DFT results

Within PET-OMAD-S (machine-learned potential), Cs2AgBiI4Br2 [I4/mmm] is found to have a highest zone-centre vibration of the computed cell of 149.8 cm⁻¹.
Within PET-OMat-S (machine-learned potential), Cs2PbGeIBr5 [I4mm] is found to have a highest zone-centre vibration of the computed cell of 152.6 cm⁻¹.
Within AM05, NaRbF2 [P4/mmm] is found to have a highest zone-centre vibration of the computed cell of 258.3 cm⁻¹.
Within PBEsol, In2SbP [P-4m2] is found to have a highest zone-centre vibration of the computed cell of 283.7 cm⁻¹ and an energy of mixing from InP and InSb in the F-43m structure of 49.19 meV/atom.
NbTaLi2O6 [Fm-3m] was studied in SevenNet-l3i5 (machine-learned potential), where its highest zone-centre vibration of the computed cell equals 948.5 cm⁻¹.
Within PBE, HfZrGeTiO8 [P2] is found to have a highest zone-centre vibration of the computed cell of 794.2 cm⁻¹ and an energy of mixing from HfZr2TiO8 and HfGe2TiO8 in the C222 structure of 13.20 meV/atom.
Ga3PN2 [P-1] was studied in PBEsol, where its highest zone-centre vibration of the computed cell equals 748.9 cm⁻¹ and its energy of mixing from GaP and GaN in the R-3m structure equals -1.341 meV/atom.
Within PBEsol, rock salt AgBr is found to have a highest zone-centre vibration of the computed cell of 134.5 cm⁻¹.
Within r2SCAN, SnSiGe4N8 [Pm] is found to have a highest zone-centre vibration of the computed cell of 957.0 cm⁻¹ and an energy of mixing from SnGe2N4 and SiGe2N4 in the P21/m structure of 50.10 meV/atom.
In16Se11S [Pm] was studied in SevenNet-0 (machine-learned potential) (remark: doubtful: it relaxed to a cell whose proportions differ from the given one's by over 8%), where its highest zone-centre vibration of the computed cell equals 227.9 cm⁻¹ and its energy of mixing from In4Se3 and In4S3 in the Pnnm structure equals 0.828 meV/atom.
cubic double perovskite WNiSr2O6 was studied in PBEsol (remark: doubtful), where its highest zone-centre vibration of the computed cell equals 843.4 cm⁻¹.
Pb4SeS3 [Pm-3m] was studied in PBE, where its highest zone-centre vibration of the computed cell equals 102.5 cm⁻¹ and its energy of mixing from PbS and PbSe in the Fm-3m structure equals 10.02 meV/atom.